DFT results

| compound | case | functional | remark | result |
|---|---|---|---|---|
| amorphous In-Ga-Zn oxide (In:Ga:Zn = 2:1:2) | H atom (of a hydroxyl; nearest O at 1.011 and 1.61 Å; its O has Zn at 2.03 Å (which has 4 O), In at 2.15 Å (6 O), In at 2.29 Å (6 O)) at interstitial H (charge +1; as a hydroxyl; nearest metals In at 2.6 Å, Zn at 2.7 Å, In at 2.7 Å, Ga at 2.7 Å and In at 3.0 Å) | HSE06 on r2SCAN geometries | such values missed their lab check, which had only other elements; a learned potential made the glass | ²H quadrupole coupling constant C_Q 0.172 MHz; quadrupolar asymmetry parameter ηQ 0.04 |
| Ge-I | Ag on a lattice site (AgGe), at the measured lattice, charge -2, spin 1/2, about Cs symmetry, nucleus: Ge with 3 Ge at 2.41 to 2.45 Å and 1 Ag at 2.43 Å, 3.95 Å from the atom with the most spin, mean of 2 alike | HSE06 | probably depends on the cell's size; sensitive to the k-mesh | N↑ − N↓ in the atom's Voronoi cell 0.056 electrons; spin-up minus spin-down s occupation in the atom's PAW sphere 0.006 electrons; spin-up minus spin-down p occupation in the atom's PAW sphere 0.025 electrons; d-orbital spin population in the atom's PAW sphere 0.002 electrons |
| As_Ga defect near the Al2O3-on-In0.5Ga0.5As(110) interface | interface 2 (lower In0.5Ga0.5As (110) vs Al2O3), 5.0 Å into In0.5Ga0.5As, site with 4 As bonds | TASK | one site in one model; shallow levels aren't counted | most stable defect charge state with the Fermi energy at the valence-band maximum of In0.5Ga0.5As 2 e; favored charge state under n-type-limit conditions, EF = EC of In0.5Ga0.5As 0.00 e |
| clean monoclinic HfO2(-111) surface | C atom (bonded to H, 2 C and Co; one of 5 alike) of intact adsorbed CoCp(CO)2, adsorbed at an areal density of 0.76/nm² | r2SCAN ΔSCF on r2SCAN+rVV10 geometries | its lab check passed, but had no case like this | C 1s binding energy (referenced to the vacuum level of the adsorbate-free surface, calibrated to one measured line) 289.74 eV |